compound  symmetry  functional  calculated band gap [eV]
rhombohedral Co2 La3  R$\bar{3}$c, rhombohedral  DFT-r2SCAN  0.00
TiTa2O6  P42/mnm  DFT-HSE06  0.94